mBEEF run on dipotassium hexabromoosmate (K2OsBr6) [C2/m], (110) surface, 17.6 Å film finished: electron affinity = 5.5 eV
PBEsol run on RaI4 [P-1], (100) surface, 5.8 Å film finished: mean distance to the nearest neighbour = 3.089 Å, distance between the film's outermost nuclei = 5.771 Å, shortest distance between two atoms = 2.877 Å
BEEF-vdW run on tantalum diboride (TaB2) [I41/amd], (100) surface, 9.5 Å film (remark: doubtful: it includes the strain energy of another functional's geometry) finished: surface energy = 2.6 J/m²
PBEsol run on KSnF3 [R-3], O substituting for F, 8.33% O finished: net spin moment of the cell = 1 μB, largest spin moment on one atom = 0.177 μB
MACE-MPA-0 (machine-learned potential) run on BiSn4AsP [P21/m] (remark: doubtful: it relaxed to a cell whose proportions differ from the given one's by over 8%) finished: shear modulus (Hill average) = 15.25 GPa, Young's modulus (Hill average) = 40.83 GPa, highest zone-centre vibration of the computed cell = 201.2 cm⁻¹, energy of mixing from Sn4BiP2 and Sn4BiAs2 in the R-3m structure = 2.129 meV/atom, Poisson's ratio (Hill average) = 0.339, longitudinal speed of sound in a polycrystal = 2.997 km/s
PBEsol run on Hf5Mn4Ru [P4/mmm], (110) surface, 8.9 Å film finished: surface energy = 2.4 J/m²
PBEsol run on Pt5Ni2Si (platinum nickel silicide) [Pbam] finished: density of states within about 0.4 eV of the Fermi level = 1.097 states/eV per atom, spin polarisation near the Fermi level = -16.90 %, largest spin moment on one atom = 0.412 μB
HSE06 run on Ag8Ge (silver germanide), thin film exposing the (100) face, about 9 Å thick finished: calculated band gap = 0.0 eV